First-principles data

Formula & Symmetry & System & Method & Remark & Result \\
\hline
o-HfO2 & Pca2_1 & N substitutional on O, 4-fold Hf-coordinated O site, mean distance 2.18 Å, total magnetic moment 0 μB for q = +5 and 1 μB for q = +4, metastable configuration for q = +5 & HSE06 & it has rearranged away from the named sites; one charge is never the lowest (negative U); an unsure charge correction; a lower structure may be missing; such energies were too low in their lab check & vertical emission energy if radiative (electron capture at charge +5) 4.44 eV; vertical photoionization energy (hole release from charge +5) 1.65 eV \\
ordered Hf0.5Zr0.5O2 & Pc & defect pair of H at an interstitial site and a Sc substitutional on Hf, μ_tot(q = -1) = 1 μB, μ_tot(q = -2) = 0 μB & r²SCAN & one charge is never the lowest (negative U); the host also self-traps holes; such energies were too low in their lab check & vertical emission energy if radiative (hole capture at charge -2) 0.29 eV \\